Crystal & Space group & Theory & Result \\
\hline
Pt2Mo-type VNi2 & Immm & vdW-DF-cx & ΔH$_f$ -0.28 eV atom⁻¹ \\
potassium calcium magnesium phosphide K$_2$CaMgP$_2$ & #115 & DFT (PBEsol) & atomic volume 27.3 Å^3/atom \\